Calculated properties

orthorhombic ordered Mg0.5Zn0.5S (1 1 0) surface (Pna21, #33), top layer ZnS, then ZnS, from the bulk band edges | r2SCAN | ionization energy 6.8 eV
farringtonite magnesium phosphate (0 1 0) surface (P21/c, #14), top layer a half-occupied layer of Mg, then O, from the bulk band edges | r2SCAN | ionization energy 6.8 eV
LaZnB5O10 (P21/c), (10-1) surface, ending in O over O, B (out of BO2), 2 O (out of BO2), O, B, BO, Zn, B and LaO3, from the bulk band edges | r2SCAN | ionization energy 7.6 eV
tetragonal ordered CuGa0.5Al0.5Se2 (1 0 1) surface (I-4, #82), top layer Cu, then Se, Cu, Se and Al, from the bulk band edges | r2SCAN | ionization energy 5.1 eV
Cd4Te3S (Pmn21), (010) surface, ending in Cd over Te, from the bulk band edges | r²SCAN+rVV10 | ionization energy 5.7 eV
beta-germanium disulfide (0 0 1) surface (P21/c, #14), top layer 3 S, then 2 S, from the bulk band edges | HSE06 | ionization energy 7.1 eV
orthorhombic Hf2ZrN4 (0 1 1) surface (Cmcm, #63), top layer N, then N, Hf, N, Zr and Hf, from the bulk band edges | HSE06 | ionization energy 5.9 eV
33R-silicon carbide (10-11) surface, top layer SiC, then SiC and SiC, from the bulk band edges | HSE06 | ionization energy 6.3 eV; vs experiment: SiC (cubic, F-43m): ionisation energy 7 eV (photoemission threshold)
cubic zinc aluminum selenide (ZnAl2Se4) (Fd-3m, #227), (1 1 0) surface, top layer a half-occupied layer of Se, then a half-occupied layer of Al, a half-occupied layer of Se and ZnAlSe2, from the bulk band edges | r2SCAN | ionization energy 6.6 eV
monoclinic trititanium pentoxide (Ti3O5) (C2/m, #12), (2 0 -1) surface, top layer O, then Ti2O2, from the bulk band edges | r²SCAN+U | ionization energy 3.8 eV
Sr2FeTaO6 (P21/c), (010) surface, ending in 2 O over Sr2FeTaO2, from the bulk band edges | r²SCAN+U | ionization energy 6.5 eV
lammerite (copper(II) arsenate) (P21/c, #14), (1 0 0) surface, top layer Cu, then a half-occupied layer of O and O, from the bulk band edges | HSE06 | ionization energy 7.5 eV